Crystal	Space group	Case	Functional	Remark	Result
KFr3Br2Cl2	Cmmm, #65	-	MS0	-	effective mass of electrons 0.39 m₀
Mo3Ti2Si4	P2_1/c, #14	-	HSE03	-	near-Fermi-level density of states (DOS, window half-width ≈ 0.4 eV) 0.538 states/eV per atom
Ga4Ti2La	I4/mmm, #139	(100) slab, t_film = 13.7 Å	DFT-r2SCAN	-	near-Fermi-level density of states (DOS, window half-width ≈ 0.2 eV) 0.938 states/eV per atom
ZnCu2GeTe4	I-4, #82	In_Cu (site 1 of 2), 1 out of 10	optB88-vdW	doubtful: it includes the strain energy of another functional's geometry	substitution energy E_sub 0.03 eV
BiPdS	P2_13, #198	neutral Pd_S, 24-atom simulation cell	rMS-RPBEl	-	near-Fermi-level density of states (DOS, window half-width ≈ 0.4 eV) 0.402 states/eV per atom
ordered Hf0.5Ti0.5GeSe4	I-4, #82	-	DFT-r2SCAN	-	near-Fermi-level density of states (DOS, window half-width ≈ 0.4 eV) 0.266 states/eV per atom; ΔH_mix relative to HfGeSe4 (I41/a) and TiGeSe4 (I41/a) 3.300 meV per atom
ZnGa8Al2	P4/mmm	neutral Ga vacancy (site 2 of 3), 33-atom cell, from the pure elements	PET-MAD-S 1.6 (machine-learned potential)	-	formation enthalpy 0.05 eV
Mn3PtN	P-4m2	neutral Mn vacancy (site 1 of 2), 40-atom cell, from the pure elements	N12	doubtful: it includes the strain energy of another functional's geometry	formation enthalpy 1.95 eV
YSc2PtGa3Ge2	Amm2	(010) surface, 5.9 Å film	r2SCAN+SOC	-	near-Fermi-level density of states (DOS, window half-width ≈ 0.2 eV) 0.321 states/eV per atom
MgNb2O6	P21/c	neutral O vacancy (site 3 of 3), 36-atom cell, from the pure elements	DFT-PBEsol	-	formation enthalpy 5.89 eV
TaZrHf2Si2	Fmm2, #42	(110) slab, t_film = 4.5 Å	DFT-PBEsol	-	surface energy γ 2.29 J/m2
rock-salt LaS	Fm-3m	neutral S vacancy, 32-atom cell	r2SCAN+SOC	-	near-Fermi-level density of states (DOS, window half-width ≈ 0.4 eV) 0.579 states/eV per atom
GaFe6Mn	P-6m2, #187	-	DFT-HSE06	doubtful	formation energy 0.03 eV atom⁻¹
Zr4O	R-3, #148	neutral V_Zr (14-fold site), 30-atom simulation cell	TM	-	near-Fermi-level density of states (DOS, window half-width ≈ 0.4 eV) 0.778 states/eV per atom
Sr3AsBi	Pmmn	(100) surface, 9.6 Å film	sX-LDA	-	ionization potential 4.17 eV
Pb2HgS2I2	C2/m	neutral Pb vacancy, 35-atom cell, from the pure elements	DFT-r2SCAN	doubtful: it includes the strain energy of another functional's geometry	formation enthalpy 3.76 eV
ordered Sn0.5Ge0.5S0.5Se0.5	Pmmn, #59	(100) slab, t_film = 8.0 Å	DFT (LDA)	-	ionization potential 4.74 eV
VZr2Hf2S10	C2/m, #12	Ti_Zr, 1 out of 4	r2SCAN+rVV10	doubtful: it includes the strain energy of another functional's geometry	substitution energy E_sub 0.91 eV
Sn5AgSb4	I4/mmm, #139	(100) slab, t_film = 9.0 Å	PET-MAD-S 1.6 (machine-learned potential)	-	surface energy γ 0.36 J/m2
VNb4Ta2N7	P-6m2, #187	Hf_Ta, 16.7% Hf substitution	PBEsol+U	doubtful	net magnetic moment of the simulation cell (spin only) 0.052 μB; maximum local spin moment 0.008 μB
In2RuHf6	P-62m, #189	neutral Ru_Hf (14-fold site), 27-atom supercell, referenced to the pure elements	DFT-PBEsol	-	formation enthalpy 0.51 eV
Ti2PdGe2	P4/mbm, #127	Pb_Ge, 12.5% Pb substitution	MGGAC	-	near-Fermi-level density of states (DOS, window half-width ≈ 0.4 eV) 0.675 states/eV per atom
3R-CuLaO2	-	Cu-site vanadium, 1 out of 8	mBEEF	-	net magnetic moment of the simulation cell (spin only) 2 μB
AlAg3	P-6m2, #187	-	BLYP	doubtful	average Fermi velocity 11.47 10⁵ m/s